{"compound": "gas-phase reaction HfCpCl3 + Si(OCH3)(OSiH3)3 → Hf(CH3O)CpCl2 + SiCl(OSiH3)3", "system": "second reactant: a molecular model of a methoxy group; surface modeled: silica", "method": "PBE0-D3(BJ)//ωB97X-D3(BJ)", "remark": "not checked against measurements; another of the model's groups binds in the highest saddle, which may lie too low", "activation enthalpy at 298 K (from separated reactants, singlet path) [kJ/mol]": 34.9}
{"compound": "wurtzite GaN doped with 16.7% Sc on the cation sites", "system": "stress-free, one quasi-random Ga40Sc8N48 cell, single domain", "method": "r²SCAN", "remark": "not checked against measurements", "piezoelectric constant e33 [C/m²]": 1.13, "piezoelectric constant e31 [C/m²]": -0.46, "piezoelectric constant e15 [C/m²]": -0.26, "piezoelectric constant e31,f of a clamped film [C/m²]": -0.87}
{"compound": "isolated Al atom on TiN(111) precovered with 1 ML of NH at the next-layer N positions", "method": "transition-state theory on rev-vdW-DF2 with r2SCAN+rVV10's prefactor", "remark": "the same calculation in r2SCAN+rVV10 missed its lab check on barriers; an idealized termination", "rate per path of hopping in the easiest direction (25 °C) [s⁻¹]": 20, "rate per path of hopping in the easiest direction (100 °C) [s⁻¹]": 4100, "rate per path of hopping in the easiest direction (250 °C) [s⁻¹]": 1.8e+06, "rate per path of hopping in the easiest direction (400 °C) [s⁻¹]": 5.3e+07}
{"compound": "free pair of neutral selenium and platinum atoms", "system": "lowest electronic state found, relative to the separate atoms", "method": "scalar-relativistic LDA", "remark": "not checked against measurements", "interaction energy (0.35 Å apart) [eV]": 9055.2, "interaction energy (0.4 Å apart) [eV]": 6216.3, "interaction energy (0.45 Å apart) [eV]": 4385.0, "interaction energy (0.5 Å apart) [eV]": 3125.8, "interaction energy (0.6 Å apart) [eV]": 1635.8, "interaction energy (0.7 Å apart) [eV]": 920.6}